Relaxed structures from a DFT study of vanadium (V, which isn't a vacancy) on Si's site next to interstitial F in SiC (P63mc); 4H polytype, on the Si site with 4 C at 1.89 to 1.90 Å

They can include metastable forms, forms that only their symmetry keeps from distorting, and reference structures, such as a clean host or a free molecule. Many lattices were held, and may come from another functional. Learned potentials proposed many of the starting structures, and made any amorphous part.

A supercell with the defect (160 C, 159 Si and 1 V atoms, charge +1), relaxed in r2SCAN:
320
Lattice="-6.1558 -10.6622 10.0772 6.1558 10.6622 10.0772 -12.3116 5.3311 10.0772" pbc="T T T"
Si 0 0 0
C 0 0 1.888
Si -1.538 -0.888 2.52
Si 0 1.777 2.52
C -3.079 -3.554 4.415
C -1.539 -0.889 4.415
C -3.078 1.777 4.415
C 0 1.777 4.415
Si -1.537 -2.665 5.039
Si -3.076 0.001 5.037
Si 0 0 5.038
Si -4.617 2.666 5.037
Si -1.539 2.666 5.035
Si 1.539 2.665 5.037
Si 3.078 5.331 5.038
C -3.078 -5.331 6.928
C -4.617 -2.665 6.927
C -1.539 -2.666 6.927
C -6.156 0 6.927
C -3.078 0 6.927
C 0 0 6.928
C -7.695 2.666 6.927
C -4.618 2.665 6.927
C -1.539 2.665 6.927
C 1.539 2.665 6.927
C 0 5.331 6.927
C 3.078 5.331 6.928
Si -3.08 3.552 7.55
Si 0.002 3.552 7.549
Si -4.613 -4.441 7.56
Si -6.155 -1.776 7.559
Si -3.077 -1.777 7.558
Si -7.695 0.889 7.558
Si -4.617 0.888 7.557
Si -1.539 0.887 7.553
Si -6.157 3.553 7.557
Si 1.54 6.22 7.553
C -3.079 3.553 9.45
C 0.002 3.553 9.449
C -1.538 6.222 9.449
C -6.156 -7.108 9.451
C -7.695 -4.443 9.451
C -4.617 -4.443 9.452
C -6.156 -1.777 9.453
C -3.077 -1.776 9.453
C -7.694 0.889 9.453
C -4.617 0.889 9.453
C -1.539 0.888 9.452
C -9.233 3.554 9.453
C -6.155 3.554 9.454
C -4.617 6.22 9.453
C 1.54 6.22 9.453
C 3.078 8.885 9.453
Si -1.539 2.667 10.048
Si -3.076 5.331 10.047
Si -0.001 5.33 10.048
Si -4.617 -7.997 10.077
Si -6.156 -5.331 10.077
Si -3.078 -5.331 10.077
Si -7.695 -2.665 10.077
Si -4.617 -2.665 10.076
Si -1.539 -2.666 10.077
Si -9.234 0 10.077
Si -6.158 0 10.076
Si -3.08 -0.001 10.075
Si -10.773 2.665 10.077
Si -7.696 2.665 10.076
Si -4.621 2.663 10.074
Si -9.234 5.331 10.077
Si -6.158 5.33 10.075
Si -1.539 8.002 10.073
Si 1.539 8 10.074
Si 4.617 7.997 10.077
C -7.695 -7.997 11.965
C -4.617 -7.996 11.965
C -9.233 -5.331 11.965
C -6.156 -5.331 11.965
C -3.078 -5.331 11.966
C -10.773 -2.666 11.966
C -7.694 -2.666 11.965
C -4.616 -2.666 11.965
C -1.539 -2.664 11.966
C -9.234 0 11.966
C -6.156 -0.001 11.965
C -3.079 -0.001 11.965
C 0 -0.001 11.965
C -1.538 2.632 11.956
C -10.773 2.666 11.966
C -7.696 2.666 11.966
C -4.621 2.664 11.965
C -9.234 5.332 11.965
C -6.158 5.332 11.965
C -3.108 5.35 11.956
C 0.029 5.348 11.955
C 3.079 5.331 11.965
C -7.694 7.996 11.966
C -4.618 7.999 11.965
C -1.539 8.001 11.965
C 1.539 7.998 11.965
C 4.616 7.996 11.966
C 3.078 10.662 11.965
Si -9.234 -8.885 12.597
Si -7.695 -6.22 12.596
Si -4.617 -6.22 12.597
Si -9.234 -3.554 12.597
Si -6.156 -3.555 12.597
Si -3.078 -3.554 12.597
Si -10.772 -0.889 12.597
Si -7.696 -0.889 12.597
Si -4.622 -0.892 12.598
Si -1.539 -0.891 12.599
Si -12.311 1.777 12.597
Si -9.236 1.777 12.597
Si -6.164 1.773 12.598
Si -3.102 1.763 12.606
Si 0.024 1.764 12.607
Si -10.773 4.443 12.597
Si -7.7 4.441 12.598
Si -4.641 4.43 12.607
V -1.54 4.443 12.599
Si 1.562 4.43 12.606
Si -9.234 7.109 12.597
Si -6.158 7.11 12.599
Si -3.078 7.137 12.607
Si 0 7.135 12.606
Si 3.08 7.11 12.599
Si -1.538 9.784 12.598
Si 1.54 9.779 12.598
C -10.773 -6.22 14.492
C -7.695 -6.219 14.492
C -4.617 -6.219 14.492
C -12.312 -3.554 14.492
C -9.234 -3.554 14.492
C -6.156 -3.554 14.492
C -3.078 -3.554 14.492
C -13.85 -0.889 14.492
C -10.773 -0.889 14.492
C -7.695 -0.888 14.492
C -4.618 -0.889 14.492
C -1.539 -0.888 14.492
C -12.312 1.777 14.492
C -9.234 1.777 14.492
C -6.156 1.777 14.491
C -3.082 1.774 14.494
C 0.003 1.774 14.494
C -10.773 4.443 14.492
C -7.696 4.442 14.492
C -4.622 4.442 14.494
C -1.54 4.443 14.511
C 1.543 4.442 14.494
C -9.234 7.108 14.492
C -6.156 7.108 14.492
C -3.08 7.113 14.494
C 0.001 7.113 14.494
C -7.695 9.774 14.492
C -4.617 9.775 14.492
C -1.539 9.774 14.491
C 1.539 9.775 14.492
C 0 12.439 14.492
Si -12.312 -5.331 15.115
Si -9.234 -5.331 15.113
Si -6.155 -5.331 15.113
Si -13.849 -2.666 15.117
Si -10.772 -2.666 15.115
Si -7.695 -2.665 15.114
Si -4.617 -2.667 15.115
Si -1.539 -2.667 15.116
Si -15.381 0.003 15.119
Si -12.31 0 15.116
Si -9.234 0 15.116
Si -6.158 -0.001 15.117
Si -3.08 -0.008 15.118
Si -1.539 2.635 15.12
Si -10.773 2.666 15.116
Si -7.697 2.665 15.117
Si -4.623 2.663 15.122
Si -9.236 5.331 15.116
Si -6.164 5.334 15.119
Si -3.105 5.347 15.121
Si 0.026 5.347 15.12
Si -7.697 7.998 15.116
Si -4.624 8.003 15.119
Si -1.54 8.004 15.122
Si 1.545 8.003 15.118
Si -6.157 10.663 15.116
Si -3.078 10.664 15.117
Si 0 10.664 15.116
C -12.312 -5.331 17.005
C -9.234 -5.331 17.004
C -13.851 -2.665 17.005
C -10.773 -2.666 17.005
C -7.695 -2.665 17.004
C -4.617 -2.665 17.005
C -1.539 -2.665 17.004
C -12.312 0 17.005
C -9.234 0 17.005
C -6.156 0 17.004
C -3.078 0 17.004
C 0 0 17.005
C -10.773 2.666 17.005
C -7.695 2.666 17.004
C -4.617 2.665 17.004
C -1.539 2.666 17.001
C 1.539 2.666 17.005
C -9.234 5.331 17.005
C -6.156 5.331 17.004
C -3.078 5.331 17.001
C 0 5.331 17.001
C -7.695 7.997 17.004
C -4.617 7.997 17.005
C -1.539 7.997 17.005
C -6.156 10.662 17.004
C -3.078 10.662 17.004
C -4.617 13.328 17.004
Si -13.851 -4.442 17.635
Si -10.774 -4.442 17.63
Si -7.695 -4.441 17.626
Si -15.388 -1.777 17.637
Si -12.312 -1.776 17.635
Si -9.234 -1.777 17.634
Si -6.156 -1.777 17.634
Si -3.078 -1.778 17.636
Si -13.849 0.889 17.636
Si -10.773 0.889 17.635
Si -7.696 0.888 17.635
Si -4.618 0.887 17.636
Si -1.539 0.884 17.637
Si -12.312 3.553 17.635
Si -9.234 3.554 17.636
Si -6.158 3.554 17.637
Si -3.08 3.553 17.636
Si 0.002 3.553 17.636
Si -10.772 6.219 17.634
Si -7.696 6.22 17.636
Si -4.621 6.221 17.637
Si -1.539 6.222 17.636
Si -9.233 8.885 17.634
Si -6.157 8.886 17.636
Si -3.079 8.887 17.637
Si -7.694 11.551 17.635
Si -4.617 11.551 17.636
Si -3.078 14.216 17.636
C -16.928 -4.443 19.53
C -13.849 -4.443 19.531
C -15.389 -1.777 19.53
C -12.311 -1.778 19.531
C -9.233 -1.777 19.531
C -6.156 -1.777 19.53
C -13.851 0.888 19.53
C -10.773 0.888 19.531
C -7.694 0.888 19.53
C -4.617 0.889 19.53
C -1.539 0.889 19.529
C -12.312 3.555 19.531
C -9.234 3.554 19.531
C -6.156 3.554 19.53
C -3.077 3.554 19.528
C -10.773 6.22 19.531
C -7.695 6.22 19.531
C -4.616 6.219 19.529
C -9.234 8.885 19.531
C -6.156 8.885 19.531
C -3.078 8.885 19.53
C -7.696 11.55 19.531
C -4.617 11.551 19.531
C -6.156 14.216 19.53
Si -13.851 -2.666 20.155
Si -10.772 -2.663 20.152
Si -12.312 0 20.154
Si -9.233 0.002 20.153
Si -6.156 0.002 20.153
Si -3.078 0.001 20.154
Si -10.772 2.665 20.154
Si -7.694 2.666 20.154
Si -4.617 2.666 20.154
Si -1.539 2.666 20.154
Si -12.309 5.329 20.152
Si -9.233 5.33 20.154
Si -6.155 5.331 20.154
Si -3.078 5.331 20.155
Si -10.768 7.994 20.151
Si -7.693 7.996 20.154
Si -4.616 7.997 20.155
Si -9.231 10.661 20.152
Si -6.155 10.662 20.154
C -12.312 0 22.043
C -9.234 0.001 22.043
C -6.155 0.001 22.042
C -10.773 2.666 22.043
C -7.695 2.666 22.043
C -4.616 2.666 22.043
C -9.234 5.331 22.043
C -6.156 5.331 22.043
C -10.769 7.995 22.043
C -7.694 7.997 22.043
C -6.156 10.663 22.043
Si -13.851 -0.888 22.674
Si -10.773 -0.883 22.676
Si -12.312 1.777 22.674
Si -9.233 1.779 22.675
Si -6.155 1.779 22.674
Si -10.769 4.44 22.675
Si -7.694 4.442 22.674
Si -4.617 4.443 22.674
Si -9.225 7.104 22.675
Si -6.154 7.108 22.674
Si -7.69 9.772 22.675
C -12.312 1.777 24.569
C -9.234 1.777 24.569
C -10.772 4.442 24.569
C -7.695 4.443 24.569
C -9.234 7.108 24.569
Si -10.773 2.664 25.194
Si -7.695 2.666 25.193
Si -12.31 5.323 25.197
Si -9.233 5.33 25.194
Si -10.767 7.994 25.199
C -9.234 5.332 27.082
Si -12.312 3.553 27.713
Si -10.772 6.218 27.714
